Calculated properties

| Formula | Symmetry | Case | Method | 50% quantile of the κ_L-weighted phonon frequency distribution [cm⁻¹] | 90% quantile of the κ_L-weighted phonon frequency distribution [cm⁻¹] |
|---|---|---|---|---|---|
| Li2Ga2GeS6 | Fdd2 | at 300 K | DFT-r2SCAN | 41 | 93 |